Simulation summary

Within r2SCAN meta-GGA, CrB3 [No. 166] is found to have a density of states within about 0.2 eV of the Fermi level of 0.343 states/eV per atom.
Within HSE06 hybrid DFT, RuPtPdCu [No. 216] is found to have a density of states within about 0.2 eV of the Fermi level of 0.494 states/eV per atom, a spin polarisation near the Fermi level of -49.75 % and a largest spin moment on one atom of 2.603 μB.
Cu5WSi4 [P4/mmm] was studied in HSE12s (remark: doubtful), where its density of states within about 0.2 eV of the Fermi level equals 0.319 states/eV per atom.
Within r²SCAN+SOC, Ga4AlN3As2 [No. 8] (at the lattice parameters of In4AlN3As2) (remark: doubtful: a control may not isolate what it is meant to, or may not be quite as described) is found to have a density of states within about 0.2 eV of the Fermi level of 0.077 states/eV per atom.
HfMoS2Te2 [P3m1] was studied in r²SCAN+rVV10 (remark: doubtful: the average over energy may be far from the value at the Fermi level itself, and can even change the other way), where its density of states within about 0.2 eV of the Fermi level equals 0.359 states/eV per atom.
Within optB88-vdW, VTaSiC3 [No. 156] is found to have a density of states within about 0.2 eV of the Fermi level of 0.472 states/eV per atom.
Ba3Sr5Mg [No. 44] (biaxially strained by +1.5% in the (010) plane) was studied in MS1, where its density of states within about 0.2 eV of the Fermi level equals 1.067 states/eV per atom.
Within DFT-LDA, ZrFe2In [No. 123] is found to have a density of states within about 0.2 eV of the Fermi level of 1.129 states/eV per atom, a mean Fermi velocity of 1.752 10⁵ m/s, a spin polarisation near the Fermi level of -72.22 %, a shear modulus (Hill average) of 79.60 GPa, a Young's modulus (Hill average) of 208.0 GPa and an elastic constant C11 of 277.4 GPa.
Within r2SCAN meta-GGA, V2WRu3Si3 [No. 38] (remark: doubtful: the average over energy may be far from the value at the Fermi level itself, and can even change the other way) is found to have a density of states within about 0.2 eV of the Fermi level of 0.872 states/eV per atom.
Ta5Cu [No. 12] was studied in SOGGA11, where its density of states within about 0.2 eV of the Fermi level equals 0.816 states/eV per atom.
Within DFT (PBEsol), Hg3SnSeTe3 [No. 160] is found to have a density of states within about 0.2 eV of the Fermi level of 0.393 states/eV per atom.
Re4Fe2PtNi3 [No. 99] was studied in rMS-RPBEl, where its density of states within about 0.2 eV of the Fermi level equals 0.931 states/eV per atom, its spin polarisation near the Fermi level equals 6.34 % and its largest spin moment on one atom equals 2.081 μB.